Calculated properties

Compound & Space group & Theory & Result & observed \\
\hline
alpha-PbO2-type zinc fluoride & - & HSE06 hybrid DFT & computed E_g 6.27 eV & ZnF2 (P42/mnm): band gap = 7.0 eV \\
SrBi2Sb & P4/mmm & r²SCAN+rVV10 & resistivity–mean free path product along the worst axis 13.0 ×10⁻¹⁶ Ω m² & - \\